Computed values

A (010) slab of Na2CrF4 (space group P21/c) (t_film = 18.7 Å) was studied in DFT-HSE06, where its electron affinity equals 1.0 eV.
Within vdW-DF3-opt1, W substituting for Mo in a sheet of Cu2MoSe4 (1 in 4) is found to have an electron affinity of 4.3 eV.
Within HISS, a (100) slab of BaAg2SiSe2Te2 (space group C2) (t_film = 11.0 Å) (remark: doubtful: the cells may differ in a second way, such as a distortion that only some of them made, so their differences needn't come from the stated change) is found to have an electron affinity of 3.6 eV.
A sheet of Sc2Bi2Sb2Te9 (space group Cm) (1 ML) was studied in HSE03, where its electron affinity equals 4.1 eV.
Within DFT-PBEsol, a (110) slab of Sr2RuH6 (space group Fm-3m) (t_film = 8.0 Å) is found to have an electron affinity of 2.1 eV.
Within DFT-HSE06, a (100) slab of GaAl4PAs4 (space group Imm2) (t_film = 8.0 Å) is found to have an electron affinity of 4.0 eV.
Within r2SCAN+rVV10+SOC, the (001) surface of BaTiO3 (space group P21/m) (18.9 Å film) is found to have an electron affinity of 1.3 eV. Experiment gives BaTiO3 (P4mm) an electron affinity of 3.82 eV.
A (10-10) slab of Cs2SnCl6 (space group P-3m1) (t_film = 18.7 Å) was studied in vdW-DF2, where its electron affinity equals 4.0 eV.
Within N12-SX, the (11-20) surface of MgCd3STe3 (space group P3m1) (4.5 Å film) is found to have an electron affinity of 2.7 eV.
Within DFT-PBEsol, a (11-20) slab of Ge3SeTe2 (space group P3m1) (t_film = 8.2 Å) is found to have an electron affinity of 4.1 eV.
Within r2SCAN+rVV10, the (010) surface of Sn5S6 (space group C2/m) (16.9 Å film) is found to have an electron affinity of 4.6 eV.
The (010) surface of BaCaCdAs2 (space group Cmc21) (8.8 Å film) was studied in DFT-PBEsol, where its electron affinity equals 2.0 eV.